| formula | symmetry | functional | computed band gap with SOC [eV] | measured |
|---|---|---|---|---|
| Bi3SnLa | Pbcm | r2SCAN+rVV10 | 0.00 | - |
| Na3LiU2Se6 | C2/m | r2SCAN+rVV10 | 0.10 | - |
| Pd6MnTa | P4/mmm | DFT-r2SCAN | 0.00 | - |
| FeMoVTa | F-43m | DFT-r2SCAN | 0.00 | - |
| In2AuPd5 | Pbam | DFT-r2SCAN | 0.00 | - |
| NbPtNiO6 | P4_2nm | r2SCAN+U | 0.00 | - |
| Pt2Ru3Ta3 | Pmmm | DFT-r2SCAN | 0.00 | - |
| Mg8PtBi2 | C2/m | DFT-HSE06 | 0.00 | - |
| Sn3InAu4La2 | P-4m2 | DFT-r2SCAN | 0.00 | - |
| Sn2Ni7SiP2 | I4/mmm | DFT-HSE06 | 0.00 | - |
| Ag2Te2Se3 | P-1 | DFT-HSE06 | 0.00 | - |
| zinc-blende mercury(II) telluride | - | DFT-HSE06 | 0.00 | band gap = 0.0 eV (300 K) |
| Pb2Ba6NF | Fm-3m | DFT-HSE06 | 0.00 | - |
| In2Sn | Fm-3m | DFT-r2SCAN | 0.00 | - |
| ZnAu14Mg | P4/mmm | DFT-r2SCAN | 0.00 | - |
| InSbS2 | R-3m | DFT-HSE06 | 0.00 | - |
| Pt3VY2Si4 | P-4m2 | DFT-r2SCAN | 0.00 | - |
| U3CdTl4O12 | Im-3m | DFT-HSE06 | 2.61 | - |
| BiNpPuO2 | Cmcm | DFT-r2SCAN | 0.00 | - |
| Sr2AgAu3Sb4 | P-4m2 | r2SCAN+rVV10 | 0.00 | - |
| Sn4Pd3MgCa2 | P-4m2 | DFT-r2SCAN | 0.00 | - |
| IrLa2Ca | R-3m | DFT-r2SCAN | 0.00 | - |
| Ca6PdSb2 | P-62m | r2SCAN+rVV10 | 0.00 | - |
| InFrSe | Cmcm | r2SCAN+rVV10 | 0.00 | - |
| Sn3GaAu4La2 | P-4m2 | DFT-r2SCAN | 0.00 | - |
| FeTaP | Pnma | DFT-HSE06 | 0.00 | - |
| TlSe3 | Aea2 | r2SCAN+rVV10 | 0.00 | - |
| BaHf3N4 | P63/mmc | DFT-r2SCAN | 0.00 | - |
| MgSb2 | Immm | DFT-HSE06 | 0.00 | - |
| Ga3Au2Sc3 | Cmcm | DFT-r2SCAN | 0.00 | - |
| TiNiSi-type SnPdLa | - | DFT-r2SCAN | 0.00 | - |
| Ta2CuS6 | C2/m | r2SCAN+rVV10 | 0.00 | - |